First-principles data

With DFT (PBEsol), we obtain for the (001) surface of PtPd$_2$ in I4/mmm (11.9 Å film) a density of states within about 0.2 eV of the Fermi level of 2.066 states/eV per atom.

With PBE+D3(BJ), we obtain for BiInS$_3$ in Cm a volume of 24 Å³/atom.